DFT results

When the gas-phase dissociative ionization e⁻ + GaMe2I → GaMeI + CH3⁺ + 2 e⁻ is calculated with PBE0-D3(BJ)//ωB97X-D3(BJ) (remark: not checked against measurements), the 0 K thermochemical threshold energy is 13.02 eV.

We ran scalar-relativistic r2SCAN on the Zr–Tc pair (neutral atoms, isolated) (lowest electronic state found, positive if the Tc end is positive) and found that its electric dipole moment at an internuclear distance of 0.3 Å is 1.24 D, its electric dipole moment at an internuclear distance of 0.35 Å is 1.74 D, its electric dipole moment at an internuclear distance of 0.4 Å is -2.66 D, its electric dipole moment at an internuclear distance of 0.45 Å is -0.16 D, its electric dipole moment at an internuclear distance of 0.5 Å is -0.03 D and its electric dipole moment at an internuclear distance of 0.6 Å is -1.95 D.

We ran RPBE//rev-vdW-DF2 on the reaction CHCCHCHC* → CCHCHC* + CH* on Mo/Si-terminated tetragonal MoSi2(110) and found that its activation barrier relative to the adsorbed reactant is 1.39 eV.

When titanium at an interstitial site in wurtzite GaN (space group P63mc) (charge +2, spin 1, about C3v symmetry, nucleus: Ti with 6 N at 2.12 to 2.34 Å and 6 Ga at 2.34 to 2.65 Å, part of the defect and with the most spin) is calculated with DD-PBE0 on HSE06 geometries (remark: transition-metal guests' couplings missed their lab check; the orbital term is left out, and may be large), the axial component of the ⁴⁷Ti hyperfine tensor, (A∥ − a_iso)/2 is 3.95 MHz.

When cyclo[CH2CH2CH2CH2CH2] adsorbate on the Si-terminated PtSi(011) facet (axes b < a < c) is calculated with optB88-vdW//rev-vdW-DF2 (remark: the same calculation in rev-vdW-DF2 missed its lab check on binding energies), the adsorption Gibbs free energy ΔG_ads(T, p) at T = 200 °C and p = 10 Pa, harmonic approximation is 0.62 eV, the adsorption Gibbs free energy ΔG_ads(T, p) at T = 300 °C and p = 10 Pa, harmonic approximation is 0.84 eV and the adsorption Gibbs free energy ΔG_ads(T, p) at T = 400 °C and p = 10 Pa, harmonic approximation is 1.07 eV.

We ran PBE0-D3(BJ) on gaseous SbH2(iBu) and found that its μ is 1.06 D, its energy of the highest occupied molecular orbital is -6.89 eV, its calculated ε_LUMO − ε_HOMO is 6.41 eV, its zero-point vibrational energy is 355.0 kJ/mol, its S° at T = 298 K is 375 J/(mol K) and its harmonic frequency of the mode with the highest IR intensity is 1950 cm^-1.

When the gas-phase ion-pair formation e⁻ + AsH2(SMe) → AsH2⁺ + SMe⁻ + e⁻ is calculated with CCSD(T)//ωB97X-D3(BJ) (remark: not checked against measurements), the 0 K thermochemical threshold energy is 9.96 eV.

When Ni2ScAl (space group Fm-3m) is calculated with r2SCAN + Boltzmann transport (remark: this method missed its lab check), the intrinsic (phonon-limited) resistivity ρ at 295 K is 13.6 uOhm cm, the intrinsic (phonon-limited) resistivity ρ at 373 K is 17.4 uOhm cm and the intrinsic (phonon-limited) resistivity ρ at 673 K is 31.6 uOhm cm.

We ran DFT-HSE06 on sulfur incorporated on the oxygen sublattice in monoclinic HfO2 (space group P21/c) (on the O site with 3 Hf neighbours at a mean 2.08 Å, net spin 0 μB at charge +8 and 1 μB at charge +7) (remark: it has rearranged away from the named sites; the same atoms are lower as another defect; one charge is never the lowest (negative U); an unsure charge correction; the carrier changes its orbital on the way; one vibration describes it poorly; from an extrapolated curve; such barriers missed their lab check, and real ones can be far lower) and found that its classical activation energy for electron capture at charge +8, from the CC diagram is 0.01 eV.

When a Cl atom (bonded to Al, and to In of the surface) of intact adsorbed AlCl3 on clean amorphous InGaZnO4 (coverage 0.86 per nm²) is calculated with r2SCAN ΔSCF on r2SCAN+rVV10 geometries (remark: not checked against measurements; one small patch, and a learned potential made the glass), the Cl 2p3/2 core-level shift with respect to Al-bound Cl in gaseous AlCl3 is -1.67 eV, the initial-state Cl 2p3/2 chemical shift referenced to Al-bonded Cl in the free AlCl3 molecule is -0.04 eV and the Cl 2p3/2 final-state shift (screening part only) vs. Al-bonded Cl in AlCl3(g) is -1.63 eV.

We ran DFT-HSE06 on an oxygen divacancy (V_O–V_O) in B1 MgO (charge +1, spin 1/2, about D2h symmetry, nucleus: O with 6 Mg at 2.09 to 2.13 Å, 2.09 Å from the atom with the most spin, mean of 8 alike) and found that its local p-channel spin population (PAW-sphere projection) is 0.010 electrons.

We ran DFT-HSE06 on wurtzite-type Ga0.75Sc0.25N with charge-balanced vacancy concentrations of 4.17% on the cation sublattice and 4.17% on the N sublattice (stress-free, one quasi-random Ga34Sc12N46 cell) (remark: the same calculation in r2SCAN+rVV10 missed its lab check) and found that its in-plane optical dielectric constant (perpendicular to c) is 5.36 and its ion-clamped dielectric constant parallel to c is 5.40.

We ran r2SCAN+rVV10//rev-vdW-DF2 on the reaction SiF3N(CH3)2* → N(CH3)2* + SiF3* on Si-terminated IrSi(011) (axes b < a < c) (remark: not checked against measurements) and found that its ΔE_rxn (species adsorbed separately) is -0.81 eV.

When gaseous SiH2 (name: silylene) is calculated with ωB97X-D3(BJ), the net Hirshfeld charge on the Si atom is 0.20 e and the Hirshfeld charge on each H atom is -0.10 e.

When the reaction Ru(tmm)(CO)3(g) + SiCl4(g) → Ru(s) + SiCl2(g) + 2 C2H2(g) + 3 CO(g) + 2 HCl(g) (tmm: trimethylenemethane) is calculated with ωB97M-V with measured sublimation enthalpies (remark: this method missed its lab check), the ΔHr at 298 K is 8.07 eV.

When an extra Ir atom in amorphous Ni50Ta50 (relaxed from the largest voids, mean over sites) is calculated with RPBE on r2SCAN geometries (remark: the same calculation in r2SCAN missed its lab check; a learned potential made the glass; single hops understate the barrier to diffusion), the migration barrier of the lowest-energy single hop, relative to its starting site is 1.50 eV.